Within r2SCAN+rVV10, Ge1 K1 Sb1 (R-3m, #166) is found to have an energy of formation of -0.34 eV/atom.